Relaxed structures from a DFT study of octafluorocyclobutane adsorbed on bare Cu(100)

They can include metastable forms and reference structures, such as a clean host or a free molecule. Learned potentials proposed many of the starting structures, and made any amorphous part.

A slab (C4Cu64F8), relaxed in r2SCAN+rVV10 with the first 32 atoms held:
76
Lattice="10.07 0 0 0 10.07 0 0 0 26" pbc="T T F"
Cu 1.259 1.259 5
Cu 3.776 1.259 5
Cu 6.294 1.259 5
Cu 8.811 1.259 5
Cu 1.259 3.776 5
Cu 3.776 3.776 5
Cu 6.294 3.776 5
Cu 8.811 3.776 5
Cu 1.259 6.294 5
Cu 3.776 6.294 5
Cu 6.294 6.294 5
Cu 8.811 6.294 5
Cu 1.259 8.811 5
Cu 3.776 8.811 5
Cu 6.294 8.811 5
Cu 8.811 8.811 5
Cu 0 0 6.78
Cu 2.518 0 6.78
Cu 5.035 0 6.78
Cu 7.553 0 6.78
Cu 0 2.518 6.78
Cu 2.518 2.518 6.78
Cu 5.035 2.518 6.78
Cu 7.553 2.518 6.78
Cu 0 5.035 6.78
Cu 2.518 5.035 6.78
Cu 5.035 5.035 6.78
Cu 7.553 5.035 6.78
Cu 0 7.553 6.78
Cu 2.518 7.553 6.78
Cu 5.035 7.553 6.78
Cu 7.553 7.553 6.78
Cu 1.26 1.26 8.577
Cu 3.777 1.26 8.576
Cu 6.293 1.26 8.577
Cu 8.812 1.26 8.577
Cu 1.26 3.777 8.576
Cu 3.776 3.776 8.577
Cu 6.293 3.777 8.576
Cu 8.811 3.777 8.576
Cu 1.26 6.293 8.577
Cu 3.777 6.293 8.576
Cu 6.293 6.293 8.577
Cu 8.811 6.293 8.577
Cu 1.26 8.812 8.577
Cu 3.777 8.812 8.576
Cu 6.293 8.812 8.577
Cu 8.812 8.812 8.578
Cu 0.001 0.001 10.309
Cu 2.52 0 10.313
Cu 5.034 0 10.314
Cu 7.552 0.001 10.31
Cu 0 2.52 10.313
Cu 2.517 2.518 10.315
Cu 5.036 2.517 10.315
Cu 7.553 2.52 10.314
Cu 0 5.034 10.314
Cu 2.517 5.035 10.315
Cu 5.035 5.036 10.315
Cu 7.553 5.034 10.314
Cu 0.001 7.552 10.309
Cu 2.52 7.553 10.313
Cu 5.034 7.553 10.314
Cu 7.552 7.552 10.31
F 0.127 0.095 13.294
F 7.532 0.103 13.313
F 0.131 7.5 13.305
F 7.536 7.508 13.305
C 9.656 8.049 14.398
C 8.082 8.05 14.4
C 8.084 9.625 14.403
C 9.658 9.623 14.394
F 0.133 0.095 15.484
F 7.553 0.09 15.503
F 0.125 7.514 15.494
F 7.545 7.509 15.494

A slab (C4Cu64F8), relaxed in r2SCAN+rVV10 with the first 32 atoms held:
76
Lattice="10.07 0 0 0 10.07 0 0 0 26" pbc="T T F"
Cu 1.259 1.259 5
Cu 3.776 1.259 5
Cu 6.294 1.259 5
Cu 8.811 1.259 5
Cu 1.259 3.776 5
Cu 3.776 3.776 5
Cu 6.294 3.776 5
Cu 8.811 3.776 5
Cu 1.259 6.294 5
Cu 3.776 6.294 5
Cu 6.294 6.294 5
Cu 8.811 6.294 5
Cu 1.259 8.811 5
Cu 3.776 8.811 5
Cu 6.294 8.811 5
Cu 8.811 8.811 5
Cu 0 0 6.78
Cu 2.518 0 6.78
Cu 5.035 0 6.78
Cu 7.553 0 6.78
Cu 0 2.518 6.78
Cu 2.518 2.518 6.78
Cu 5.035 2.518 6.78
Cu 7.553 2.518 6.78
Cu 0 5.035 6.78
Cu 2.518 5.035 6.78
Cu 5.035 5.035 6.78
Cu 7.553 5.035 6.78
Cu 0 7.553 6.78
Cu 2.518 7.553 6.78
Cu 5.035 7.553 6.78
Cu 7.553 7.553 6.78
Cu 1.26 1.259 8.576
Cu 3.776 1.259 8.577
Cu 6.293 1.258 8.576
Cu 8.812 1.258 8.576
Cu 1.26 3.776 8.577
Cu 3.776 3.776 8.576
Cu 6.293 3.775 8.576
Cu 8.812 3.775 8.577
Cu 1.26 6.294 8.577
Cu 3.776 6.294 8.576
Cu 6.293 6.294 8.576
Cu 8.812 6.294 8.578
Cu 1.259 8.812 8.577
Cu 3.776 8.813 8.576
Cu 6.293 8.812 8.577
Cu 8.812 8.812 8.577
Cu 0 0.002 10.314
Cu 2.517 0 10.315
Cu 5.036 0 10.315
Cu 7.553 0 10.314
Cu 0 2.516 10.314
Cu 2.518 2.518 10.315
Cu 5.035 2.518 10.315
Cu 7.553 2.514 10.312
Cu 0.001 5.034 10.309
Cu 2.52 5.035 10.313
Cu 5.034 5.035 10.313
Cu 7.551 5.034 10.309
Cu 0.001 7.554 10.311
Cu 2.518 7.553 10.314
Cu 5.032 7.553 10.313
Cu 7.552 7.554 10.31
F 7.887 4.383 13.325
F 0.344 5.22 13.295
F 7.088 6.921 13.301
F 9.614 7.76 13.335
C 8.245 5.077 14.412
C 9.742 5.561 14.402
C 7.761 6.575 14.406
C 9.258 7.058 14.417
F 7.905 4.408 15.515
F 0.364 5.205 15.485
F 7.07 6.926 15.491
F 9.599 7.72 15.524

A slab (C4Cu64F8), relaxed in r2SCAN+rVV10 with the first 32 atoms held:
76
Lattice="10.07 0 0 0 10.07 0 0 0 26" pbc="T T F"
Cu 1.259 1.259 5
Cu 3.776 1.259 5
Cu 6.294 1.259 5
Cu 8.811 1.259 5
Cu 1.259 3.776 5
Cu 3.776 3.776 5
Cu 6.294 3.776 5
Cu 8.811 3.776 5
Cu 1.259 6.294 5
Cu 3.776 6.294 5
Cu 6.294 6.294 5
Cu 8.811 6.294 5
Cu 1.259 8.811 5
Cu 3.776 8.811 5
Cu 6.294 8.811 5
Cu 8.811 8.811 5
Cu 0 0 6.78
Cu 2.518 0 6.78
Cu 5.035 0 6.78
Cu 7.553 0 6.78
Cu 0 2.518 6.78
Cu 2.518 2.518 6.78
Cu 5.035 2.518 6.78
Cu 7.553 2.518 6.78
Cu 0 5.035 6.78
Cu 2.518 5.035 6.78
Cu 5.035 5.035 6.78
Cu 7.553 5.035 6.78
Cu 0 7.553 6.78
Cu 2.518 7.553 6.78
Cu 5.035 7.553 6.78
Cu 7.553 7.553 6.78
Cu 1.26 1.259 8.575
Cu 3.777 1.259 8.576
Cu 6.293 1.259 8.576
Cu 8.81 1.259 8.575
Cu 1.26 3.776 8.577
Cu 3.777 3.776 8.577
Cu 6.293 3.776 8.577
Cu 8.811 3.776 8.577
Cu 1.26 6.294 8.577
Cu 3.778 6.294 8.577
Cu 6.293 6.294 8.576
Cu 8.81 6.294 8.577
Cu 1.26 8.813 8.576
Cu 3.777 8.812 8.577
Cu 6.293 8.812 8.577
Cu 8.811 8.813 8.576
Cu 0 0.004 10.311
Cu 2.518 0.001 10.314
Cu 5.035 0 10.315
Cu 7.553 0.001 10.314
Cu 0 2.515 10.312
Cu 2.518 2.517 10.315
Cu 5.035 2.518 10.315
Cu 7.553 2.518 10.315
Cu 0 5.036 10.308
Cu 2.52 5.034 10.312
Cu 5.035 5.035 10.316
Cu 7.55 5.034 10.313
Cu 0 7.553 10.306
Cu 2.52 7.554 10.312
Cu 5.035 7.553 10.316
Cu 7.55 7.554 10.313
F 0.125 4.593 13.238
F 0.152 8.147 13.222
F 8.231 6.386 13.441
F 2.112 6.357 13.459
C 0.124 5.265 14.4
C 0.141 7.487 14.39
C 1.243 6.368 14.474
C 9.091 6.384 14.463
F 0.113 4.409 15.42
F 0.142 8.352 15.402
F 1.896 6.368 15.639
F 8.428 6.394 15.623

A slab (C4Cu64F8), relaxed in r2SCAN+rVV10 with the first 32 atoms held:
76
Lattice="10.07 0 0 0 10.07 0 0 0 26" pbc="T T F"
Cu 1.259 1.259 5
Cu 3.776 1.259 5
Cu 6.294 1.259 5
Cu 8.811 1.259 5
Cu 1.259 3.776 5
Cu 3.776 3.776 5
Cu 6.294 3.776 5
Cu 8.811 3.776 5
Cu 1.259 6.294 5
Cu 3.776 6.294 5
Cu 6.294 6.294 5
Cu 8.811 6.294 5
Cu 1.259 8.811 5
Cu 3.776 8.811 5
Cu 6.294 8.811 5
Cu 8.811 8.811 5
Cu 0 0 6.78
Cu 2.518 0 6.78
Cu 5.035 0 6.78
Cu 7.553 0 6.78
Cu 0 2.518 6.78
Cu 2.518 2.518 6.78
Cu 5.035 2.518 6.78
Cu 7.553 2.518 6.78
Cu 0 5.035 6.78
Cu 2.518 5.035 6.78
Cu 5.035 5.035 6.78
Cu 7.553 5.035 6.78
Cu 0 7.553 6.78
Cu 2.518 7.553 6.78
Cu 5.035 7.553 6.78
Cu 7.553 7.553 6.78
Cu 1.259 1.259 8.577
Cu 3.775 1.259 8.576
Cu 6.294 1.259 8.575
Cu 8.813 1.259 8.576
Cu 1.259 3.776 8.576
Cu 3.776 3.776 8.576
Cu 6.294 3.776 8.577
Cu 8.812 3.776 8.578
Cu 1.259 6.294 8.575
Cu 3.775 6.294 8.577
Cu 6.294 6.294 8.578
Cu 8.813 6.294 8.576
Cu 1.259 8.812 8.576
Cu 3.776 8.812 8.578
Cu 6.294 8.812 8.577
Cu 8.813 8.813 8.576
Cu 0 0 10.315
Cu 2.518 0 10.315
Cu 5.035 0.003 10.312
Cu 7.553 0.002 10.313
Cu 0 2.518 10.314
Cu 2.518 2.518 10.315
Cu 5.035 2.516 10.313
Cu 7.552 2.515 10.312
Cu 0.002 5.036 10.313
Cu 2.517 5.036 10.314
Cu 5.032 5.034 10.311
Cu 7.552 5.037 10.311
Cu 0.002 7.552 10.314
Cu 2.517 7.552 10.313
Cu 5.036 7.551 10.312
Cu 7.556 7.555 10.309
F 7.476 5.044 13.237
F 5.211 7.581 13.255
F 5.303 4.916 13.517
F 7.392 7.714 13.459
C 6.426 5.535 13.901
C 6.282 7.101 13.891
C 6.588 5.573 15.464
C 6.175 7.088 15.459
F 7.861 5.399 15.84
F 4.917 7.27 15.877
F 5.788 4.757 16.146
F 6.999 7.915 16.099

A slab (C4Cu64F8), relaxed in rev-vdW-DF2 with the first 32 atoms held:
76
Lattice="10.204 0 0 0 10.204 0 0 0 26.3458" pbc="T T F"
Cu 1.276 1.276 5.066
Cu 3.826 1.276 5.066
Cu 6.378 1.276 5.066
Cu 8.928 1.276 5.066
Cu 1.276 3.826 5.066
Cu 3.826 3.826 5.066
Cu 6.378 3.826 5.066
Cu 8.928 3.826 5.066
Cu 1.276 6.378 5.066
Cu 3.826 6.378 5.066
Cu 6.378 6.378 5.066
Cu 8.928 6.378 5.066
Cu 1.276 8.928 5.066
Cu 3.826 8.928 5.066
Cu 6.378 8.928 5.066
Cu 8.928 8.928 5.066
Cu 0 0 6.87
Cu 2.551 0 6.87
Cu 5.102 0 6.87
Cu 7.653 0 6.87
Cu 0 2.551 6.87
Cu 2.551 2.551 6.87
Cu 5.102 2.551 6.87
Cu 7.653 2.551 6.87
Cu 0 5.102 6.87
Cu 2.551 5.102 6.87
Cu 5.102 5.102 6.87
Cu 7.653 5.102 6.87
Cu 0 7.653 6.87
Cu 2.551 7.653 6.87
Cu 5.102 7.653 6.87
Cu 7.653 7.653 6.87
Cu 1.276 1.276 8.686
Cu 3.827 1.276 8.686
Cu 6.377 1.276 8.686
Cu 8.929 1.277 8.686
Cu 1.276 3.827 8.686
Cu 3.827 3.827 8.687
Cu 6.377 3.827 8.686
Cu 8.929 3.826 8.686
Cu 1.276 6.377 8.686
Cu 3.827 6.377 8.686
Cu 6.377 6.377 8.686
Cu 8.929 6.376 8.685
Cu 1.277 8.929 8.686
Cu 3.827 8.929 8.686
Cu 6.376 8.929 8.686
Cu 8.929 8.929 8.685
Cu 0 0.001 10.443
Cu 2.552 0 10.448
Cu 5.102 0 10.448
Cu 7.653 0.001 10.444
Cu 0 2.551 10.448
Cu 2.551 2.551 10.448
Cu 5.102 2.551 10.448
Cu 7.653 2.551 10.448
Cu 0 5.101 10.447
Cu 2.551 5.102 10.448
Cu 5.102 5.102 10.448
Cu 7.653 5.101 10.447
Cu 0 7.653 10.442
Cu 2.552 7.653 10.448
Cu 5.102 7.653 10.448
Cu 7.653 7.653 10.442
F 0.079 7.327 13.706
F 7.605 7.349 13.703
F 0.093 10.005 13.72
F 7.617 10.027 13.732
C 8.156 7.882 14.812
C 9.739 7.872 14.812
C 8.166 9.465 14.827
C 9.749 9.454 14.822
F 0.075 7.318 15.911
F 7.608 7.33 15.909
F 0.097 9.988 15.926
F 7.63 10.001 15.938

A slab (C4Cu64F8), relaxed in vdW-DF2 with the first 32 atoms held:
76
Lattice="10.6168 0 0 0 10.6168 0 0 0 27.4118" pbc="T T F"
Cu 1.327 1.327 5.271
Cu 3.981 1.327 5.271
Cu 6.636 1.327 5.271
Cu 9.289 1.327 5.271
Cu 1.327 3.981 5.271
Cu 3.981 3.981 5.271
Cu 6.636 3.981 5.271
Cu 9.289 3.981 5.271
Cu 1.327 6.636 5.271
Cu 3.981 6.636 5.271
Cu 6.636 6.636 5.271
Cu 9.289 6.636 5.271
Cu 1.327 9.289 5.271
Cu 3.981 9.289 5.271
Cu 6.636 9.289 5.271
Cu 9.289 9.289 5.271
Cu 0 0 7.148
Cu 2.655 0 7.148
Cu 5.308 0 7.148
Cu 7.963 0 7.148
Cu 0 2.655 7.148
Cu 2.655 2.655 7.148
Cu 5.308 2.655 7.148
Cu 7.963 2.655 7.148
Cu 0 5.308 7.148
Cu 2.655 5.308 7.148
Cu 5.308 5.308 7.148
Cu 7.963 5.308 7.148
Cu 0 7.963 7.148
Cu 2.655 7.963 7.148
Cu 5.308 7.963 7.148
Cu 7.963 7.963 7.148
Cu 1.329 1.329 9.033
Cu 3.981 1.328 9.035
Cu 6.634 1.329 9.033
Cu 9.29 1.33 9.033
Cu 1.328 3.982 9.035
Cu 3.981 3.982 9.036
Cu 6.635 3.982 9.035
Cu 9.29 3.982 9.035
Cu 1.329 6.634 9.033
Cu 3.981 6.635 9.035
Cu 6.634 6.634 9.033
Cu 9.29 6.633 9.033
Cu 1.33 9.29 9.033
Cu 3.981 9.29 9.035
Cu 6.633 9.29 9.033
Cu 9.29 9.29 9.032
Cu 0.001 0.001 10.845
Cu 7.961 0.001 10.845
Cu 0.001 7.962 10.845
Cu 7.962 7.962 10.845
Cu 2.655 0 10.858
Cu 5.308 0 10.858
Cu 0 2.655 10.857
Cu 2.654 2.654 10.858
Cu 5.309 2.654 10.858
Cu 7.963 2.655 10.857
Cu 0 5.308 10.858
Cu 2.654 5.309 10.858
Cu 5.309 5.309 10.858
Cu 7.963 5.308 10.858
Cu 2.655 7.963 10.858
Cu 5.308 7.963 10.858
F 0.021 0.025 14.067
F 7.931 0.05 14.068
F 0.002 7.936 14.072
F 7.912 7.96 14.066
C 8.472 8.512 15.183
C 10.063 8.5 15.186
C 8.484 10.104 15.183
C 10.076 10.091 15.183
F 0.017 0.025 16.296
F 7.936 0.044 16.298
F 10.61 7.944 16.302
F 7.912 7.963 16.295
